{"formula": "MnCl2(10-14)", "case": "reaction Mn* + Cl* + CH3OH(g) → Mn(OCH3)* + HCl(g) at a top Mn atom (originally bonded to 5 Cl), 1.58 nm² cell", "xc": "rev-vdW-DF2//r2SCAN+rVV10", "remark": "not checked against measurements", "reaction energy of the ligand's uptake [eV]": 0.42}
{"formula": "NiCl2(10-14) with one added NiCl2 unit", "case": "reaction NiH* + Cl* + H2(g) → NiH2* + HCl(g) at the added Ni atom (originally bonded to 4 Cl), 1.44 nm² cell", "xc": "r2SCAN+rVV10", "remark": "not checked against measurements; a state may be metastable; another spin state is close in energy", "reaction energy of the ligand's uptake [eV]": 0.86}
{"formula": "bare β-Ga2O3(010)", "case": "reaction GaCl3(N2H4)* + N2H4(g) → GaCl3(N2H4)2* at a top Ga atom (originally bonded to 3 O), 1.37 nm² cell", "xc": "RPBE//r2SCAN+rVV10", "remark": "not checked against measurements; a state may be metastable; the surface is metastable, as it has a lower form", "reaction energy of the ligand's uptake [eV]": 0.07}
{"formula": "fluorinated monoclinic ZrO2(-111), with 18.0 F per nm²", "case": "reaction ZrH2* + F* + H2(g) → ZrH3* + HF(g) at a top Zr atom (originally bonded to 6 F; already out on the surface, 6.4 Å from its lattice site), in a rebuilt form of the surface, 1.33 nm² cell", "xc": "HSE06-D3(BJ)//r2SCAN+rVV10", "remark": "not checked against measurements; includes a rearrangement of the surface; the surface has many rebuilt forms, and lower ones may exist; the surface is metastable, as it has a lower form", "reaction energy of the ligand's uptake [eV]": 1.39}
{"formula": "GaF3(01-12) at its sixfold site", "case": "reaction Ga* + F* + CH3OH(g) → Ga(OCH3)* + HF(g) at a top Ga atom (originally bonded to 6 F), 2.01 nm² cell", "xc": "ωB97M-V//r2SCAN+rVV10", "remark": "not checked against measurements; a state may be metastable", "reaction energy of the ligand's uptake [eV]": -0.28}
{"formula": "fluorinated anatase TiO2(101), with 10.3 F per nm²", "case": "reaction TiH2* + F* + H2(g) → TiH3* + HF(g) at a top Ti atom (originally bonded to 4 O and 2 F), 1.16 nm² cell", "xc": "HSE06-D3(BJ)//r2SCAN+rVV10", "remark": "not checked against measurements; a state may be metastable", "reaction energy of the ligand's uptake [eV]": 2.55}
{"formula": "amorphous SiO2 presenting 1.4 free OH per nm²", "case": "reaction Si(OCH3)* + CH3OH(g) → Si(OCH3)2* + H* (on O) at a top Si atom (originally bonded to 4 O), 1.45 nm² cell", "xc": "HSE06-D3(BJ)//r2SCAN+rVV10", "remark": "not checked against measurements; a state may be metastable; another Si also takes a fifth neighbour, which the equation doesn't show; one patch of a glass that a learned potential made; the site is in a strained three-membered ring; the surface is metastable, as it has a lower form", "reaction energy of the ligand's uptake [eV]": -1.02}
{"formula": "ZnF2(110) + 1 ZnF2 unit", "case": "reaction Zn(OCH3)* + F* + CH3OH(g) → Zn(OCH3)2* + HF(g) at the added Zn atom (originally bonded to 5 F), 1.65 nm² cell", "xc": "ωB97M-V//r2SCAN+rVV10", "remark": "not checked against measurements", "reaction energy of the ligand's uptake [eV]": 0.17}